Computed values

When tetragonal AgBa2O2Cl2 (space group I4/mmm) is calculated with r²SCAN, the nearest-neighbour Ag–O distance is 2.15 Å, the nearest-neighbour Ba–O distance is 2.81 Å and the nearest-neighbour Ag–Cl distance is 3.03 Å.
We ran HSE06 on triclinic VGa2MgO6 (space group P1) and found that its calculated band-gap energy is 2.97 eV.
We ran r²SCAN+U on orthorhombic NaNpO5C (space group Pmn21) and found that its 6d-projected electron count per Np site in the occupied bands is 1.5, its VBM-referenced center of mass of the occupied Np 6d partial DOS is -4.29 eV, its 5f-projected electron count per Np site in the occupied bands is 3.9, its VBM-referenced center of mass of the occupied Np 5f partial DOS is -1.19 eV, its 2p-projected electron count per C site in the occupied bands is 1.4 and its VBM-referenced center of mass of the occupied C 2p partial DOS is -7.27 eV.
When orthorhombic Pd2BaSi (space group Cmcm) is calculated with r²SCAN, the N(EF) is 0.39 per eV per atom.